Computed values

We ran rev-vdW-DF2 on SiH2Cl2 on Pt(111) precovered with 0.25 ML O in fcc sites, (2×2) cell (undissociated, 0.94 molecules/nm²) (remark: at best metastable, as a reacted form is lower in r2SCAN+rVV10) and found that its d_min(H_ads-Pt_surf) is 1.83 Å.